amorphous Si3N4 with 4.3 NH2 and 4.3 NH per nm², carrying the product of N-H* + Ru(dmpd)2 → N-Ru(dmpd)* + Hdmpd, H2 adsorbed, slab cell with a surface area of 1.16 nm² by HSE06-D3(BJ)//r2SCAN+rVV10 (remark: not checked against measurements; one patch of a glass that a learned potential made; the precursor's own reaction is doubtful; the slab has a lower form) → molecular adsorption energy (negative if bound) -0.21 eV
clean Cu(111) surface, (ethylcyclopentadienyl)(pyrrolyl)ruthenium adsorbed on a full inhibitor layer of butanethiol (bound by BuSH → C4H9S* + ½ H2; 6.1 per nm²), less one molecule per cell,, slab cell with a surface area of 1.48 nm² by rev-vdW-DF2//r2SCAN+rVV10 (remark: not checked against measurements) → molecular adsorption energy (negative if bound) -0.54 eV